{"compound": "rhombohedral CaGeF₆", "space_group": "R-3", "method": "HSEsol+SOC", "calculated E_g [eV]": 9.02}
{"compound": "trigonal LiYAl₄", "space_group": "P-3m1", "method": "PET-OMat-S (machine-learned potential)", "remark": "without LO-TO splitting", "highest Γ-point phonon frequency [cm-1]": 381}
{"compound": "tetragonal YScCu₆", "space_group": "P4/mmm", "method": "DFT-PBEsol", "lowest optical-branch frequency at the BZ center (negative for an imaginary mode) [cm-1]": -55.67}
{"compound": "cubic IrNi₃", "space_group": "Pm-3m", "method": "DFT-r2SCAN", "EPC constant λ": 0.292, "electron mean free path at 300 K [nm]": 6.390}